[r2SCAN+rVV10 with HSE06 band edges] orthorhombic La3TaO7(001)/cubic MgSe2(100) junction: valence offset (film less substrate) = -1.53 eV, conduction offset (film less substrate) = 0.73 eV
[r2SCAN+rVV10 with HSE06 band edges] cubic InAs(110)/cuprite Cu2O(110) junction: valence offset (film less substrate) = 0.36 eV, conduction offset (film less substrate) = -1.30 eV
[HSE] cubic AlAs(100)/tetragonal ZnSnAs2(100) junction, fit 3 (remark: not checked against measurements): valence offset (film less substrate) = -0.71 eV, conduction offset (film less substrate) = 0.61 eV
[r2SCAN+rVV10 with HSE06 band edges] cubic YNiBi(110)/cubic TiPtSn(110) junction: valence offset (film less substrate) = 0.25 eV, conduction offset (film less substrate) = -0.74 eV